Simulation summary

Crystal; Space group; Case; Functional; Remark; Result; expt.
V2NiSe6; C2/m; substitutional sulfur on the selenium site (S_Se) (site 2 of 3), substituted fraction x = 1/18; r2SCAN+D3(BJ); -; substitution energy -0.42 eV; -
RuCuBr6; C2/m; -; r2SCAN+D3(BJ); doubtful; magnetic moment 0.38 μB/atom; -
SnRbKI6; Pc; -; PBEsol+D3(BJ); doubtful: it includes the strain energy of another functional's geometry; energy of mixing from K2SnI6 and Rb2SnI6 in the P21/c structure 2.222 meV/atom; -
HfSn2SiO8; Immm; (010) surface, 9.8 Å film; HSE; -; ionization potential 7.54 eV; -
CoRuTaMg; F-43m; neutral ruthenium-on-magnesium antisite defect (Ru_Mg), 32 atoms per supercell; rVV10; -; "density of states within about 0.4 eV of the Fermi level 0.495 states/eV per atom; spin polarisation near the Fermi level 6.60 %; net spin moment of the cell 2.675 μB; largest spin moment on one atom 0.603 μB"; -
AlCr4W; F-43m; substitutional cobalt on the chromium site (Co_Cr), substituted fraction x = 1/16; rMS-RPBEl; doubtful: it includes the strain energy of another functional's geometry; substitution energy 0.28 eV; -
Bi4Y5Te; I4/m; -; GGA-PBEsol; -; bulk modulus 61 GPa; -
Sn2PtPdS8; P-1; -; LDA; -; bulk modulus 62 GPa; -
Ga2In3P3Sb2; Cm; -; HSE; -; "lattice constant a 13.99 Å; lattice constant b 4.226 Å; lattice constant c 10.34 Å; density 5.103 g/cm³; mean distance to the nearest neighbour 2.510 Å; β of the conventional cell 119.1 °"; -
NiTiZr2 (110); P4mm; 4.4 Å thick layer; MACE-MPA-0 (machine-learned potential); -; surface energy 1.40 J/m2; -
AgCuAl2Te4; I-42m; -; PET-OMat-S (machine-learned potential); -; volume 29.6 Å³/atom; -
Mo3WZr2; R-3m; substitutional niobium on the tungsten site (Nb_W), substituted fraction x = 1/4; HSE; -; density of states within about 0.4 eV of the Fermi level 0.450 states/eV per atom; -
RbGeVCl6; P312; neutral germanium interstitial (Ge_i), vs. pure elements, 27 atoms/cell; GGA-PBEsol; -; formation energy 1.81 eV; -
Pd12TiZr3; P-3m1; -; r2SCAN+SOC; -; formation energy -0.80 eV/atom; -
CaLi4Sb2 (11-20); R-3m; 9.3 Å thick layer; r²SCAN; -; ionization potential 4.06 eV; -
Sr2Ca2SbBiO (100); I4mm; 4.8 Å thick layer; r2SCAN+rVV10; -; surface energy 0.90 J/m2; -
In4Ca9N; P-1; neutral vacancy on the calcium sublattice (V_Ca) (13-fold site), 28 atoms per supercell; r²SCAN; -; density of states within about 0.4 eV of the Fermi level 0.607 states/eV per atom; -
CSi7; C2/m; (100) surface, 11.2 Å film; HSE; -; computed band gap 0.00 eV; -
LiO2; Pbca; (001) surface, 3.7 Å film; vdW-DF3-opt1; -; electron affinity 5.55 eV; -
PtSn2S3Se3; P3m1; substitutional gallium on the tin site (Ga_Sn) (site 1 of 2), 25% Ga doping; r2SCAN+D3(BJ); -; "lattice constant a 3.669 Å; lattice constant c 17.19 Å; mean distance from the doped site to its 6 nearest neighbours 2.551 Å; change in volume per atom -3.271 %"; -
SnSi7Ge8; P-42m; neutral Ge-on-Si antisite (site 4 of 4), 32-atom cell, from the pure elements; r²SCAN; -; formation energy 0.00 eV; -
AlB2-type niobium diboride; -; -; r²SCAN; -; "lattice constant a 3.101 Å; lattice constant c 3.327 Å"; a = 3.085, c = 3.311 Å (C32, B-rich)
Sn2Ge13Si; Cm; neutral vacancy on the germanium sublattice (V_Ge) (site 11 of 13), 32 atoms per supercell; HSE; -; density of states within about 0.4 eV of the Fermi level 0.125 states/eV per atom; -
InNi5Te; P4/mmm; neutral vacancy on the indium sublattice (V_In), 28 atoms per supercell; GGA-PBEsol; -; density of states within about 0.4 eV of the Fermi level 0.778 states/eV per atom; -
La2Ag2SiSn (11-20); P3m1; 9.3 Å thick layer; GGA-PBEsol; -; "mean distance to the nearest neighbour 2.787 Å; distance between the film's outermost nuclei 7.494 Å; shortest distance between two atoms 2.618 Å"; -
InBa2O3F (100); P4/nmm; 6.2 Å thick layer; optPBE-vdW; -; ionization potential 4.34 eV; -
BiZnCu (110); F-43m; 8.7 Å thick layer; GGA-PBEsol; -; density of states within about 0.2 eV of the Fermi level 0.167 states/eV per atom; -
ScSbTe; I4/mmm; substitutional selenium on the tellurium site (Se_Te), substituted fraction x = 1/10; r²SCAN; -; substitution energy -0.49 eV; -
Pd2ScY (110); Fm-3m; 7.1 Å thick layer; SevenNet-l3i5 (machine-learned potential); -; surface energy 0.71 J/m2; -
In4PdIrBa2 (010); Amm2; 4.5 Å thick layer; LDA; -; density of states within about 0.2 eV of the Fermi level 0.613 states/eV per atom; -
GeSi6C (11-20); R3m; 7.4 Å thick layer; r²SCAN; -; density of states within about 0.2 eV of the Fermi level 0.191 states/eV per atom; -
Sn3AlZn4Sr2; P-4m2; -; HSE; -; computed band gap 0.00 eV; -